Q: What does r²SCAN+rVV10 give for wurtzite AlN with In on 33.3% of the cation sites ((0001) film at +3% biaxial strain, one quasi-random Al32In16N48 cell, single domain) (remark: not checked against measurements)?
A: The C11 is 285 GPa, the C12 is 94 GPa, the C13 is 99 GPa, the C33 is 264 GPa and the C44 is 96 GPa.

Q: What does LDA give for wurtzite GaN with O on 12.5% of the anion sites and compensating vacancies on 4.17% of the cation sites (stress-free, Ga46N42O6 cell, single domain) (remark: not checked against measurements)?
A: The C11 is 326 GPa, the C12 is 125 GPa, the C13 is 92 GPa, the C33 is 367 GPa and the C44 is 87 GPa.